{"compound": "slab model of the orthorhombic Pca21 HfO₂ (101) surface (free-standing, 12 cation layers)", "system": "polar axis c, with 1 × (OH⁻ added on the positive face and H⁺ added on the negative face) per 36 Å² cell", "method": "r2SCAN+rVV10", "remark": "not checked against measurements", "distance between cation planes 7 and 8, counting from the positively polarised side [angstrom]": 1.806, "distance between cation planes 8 and 9, counting from the positively polarised side [angstrom]": 1.824, "distance between cation planes 9 and 10, counting from the positively polarised side [angstrom]": 1.786, "distance between cation planes 10 and 11, counting from the positively polarised side [angstrom]": 1.911, "distance between cation planes 11 and 12, counting from the positively polarised side [angstrom]": 1.614}
{"compound": "unsupported slab model of β-Ga₂O₃(010) built from 10 cation layers of the C2/m crystal", "system": "indexed on a 12.2 × 3.0 × 5.8 Å cell, with 3 HCl taken up on each face per 69 Å² cell", "method": "r2SCAN+rVV10", "remark": "not checked against measurements; sensitive to the arrangement of H", "d_7,8 (cation layers numbered from the higher-E_vac surface) [angstrom]": 1.523, "d_8,9 (cation layers numbered from the higher-E_vac surface) [angstrom]": 1.537, "d_9,10 (cation layers numbered from the higher-E_vac surface) [angstrom]": 1.485}
{"compound": "a free-standing (100) film of 8 cation layers cut from tetragonal (P42/nmc) Hf0.5Zr0.5O2", "system": "indexed on a 3.6 × 3.6 × 5.2 Å cell, Hf and Zr in alternate planes, at -3% biaxial strain, bare", "method": "r2SCAN+rVV10", "remark": "not checked against measurements; the film left that phase as it relaxed, and what it became depends on the search", "d_7,8 (cation layers numbered from the higher-E_vac surface) [angstrom]": 1.660}
{"compound": "slab model of the orthorhombic Pca21 ZrO₂ (001) surface (free-standing, 8 cation layers)", "system": "polar axis c, with 1 × (OH⁻ added on the positive face and H⁺ added on the negative face) per 27 Å² cell", "method": "r2SCAN+rVV10", "remark": "not checked against measurements", "distance between cation planes 7 and 8, counting from the positively polarised side [angstrom]": 2.510}
{"compound": "free-standing rock-salt (Fm-3m) MgO(210) slab with 16 cation layers", "system": "bare", "method": "r2SCAN+rVV10", "remark": "not checked against measurements", "cation layer 7–8 spacing (surface layer = 1, avg. of both sides) [angstrom]": 0.938, "cation layer 8–9 spacing (surface layer = 1, avg. of both sides) [angstrom]": 0.931}